{"compound": "amorphous InGaZnO_x (In/Ga/Zn molar ratio 2/2/1)", "system": "O atom (bonded to 1 In, 2 Ga and 1 Zn at 1.88 to 2.10 Å), defect-free, quenched sample 7", "method": "HSE06 on r²SCAN geometries", "remark": "such values missed their lab check; a learned potential made the glass", "¹⁷O C_Q [MHz]": 4.04}